[scalar-relativistic r2SCAN] isolated system of one neutral chromium atom and one neutral molybdenum atom, lowest electronic state found, head-on collision, by centre-of-mass energy (remark: not checked against measurements): closest-approach distance at 1000 eV = 0.589 Å, closest-approach distance at 3000 eV = 0.4077 Å
[r2SCAN + Boltzmann transport with a constant relaxation time] Ni₂SrGe₂ (I4/mmm, tetragonal), r2SCAN structure (remark: this method missed its lab check on Hall coefficients for a constant mean free path): ordinary RH (B ∥ a, B → 0, 295 K) = 1.81 ×10⁻¹⁰ m³/C, ordinary part of the weak-field Hall coefficient at 295 K for H//c (RH < 0 if electron-like) = 0.308 ×10⁻¹⁰ m³/C, low-field ordinary Hall constant at 295 K, averaged over field directions (positive if hole-like) = 1.31 ×10⁻¹⁰ m³/C
[hybrid DFT (HSE06)] O vacancy in the vicinity of the a-InGa₃Zn₂O₈/a-Al₂O₃ interface, 1.1 Å into the amorphous InGa3Zn2O8 from interface 1, at a site bonded to 2 Ga + 1 In (remark: one site in one model): total spin moment in charge state 0 = 0.00 Bohr magnetons, shortest Ga···Ga separation across the vacancy, charge state 0 = 3.18 Å
[ωB97M-V/SMD//B3LYP-D4] cleavage of the Mo–O bond by aqueous F⁻ in the MoO₂(OH)-OMoO₂OH cluster model of MoO₃, 3 further explicit waters, etchant at 1 mol/L, a path on which the metal first binds the new group (remark: this method missed its lab check; the vibrations don't confirm a saddle; includes the metal's uptake of water; the metal may hold too few waters; forms with a further bridge, which can be much lower, were left out): electronic energy of TS2 (Mo-O bond cleavage) relative to the separated reactants = -87.6 kJ mol⁻¹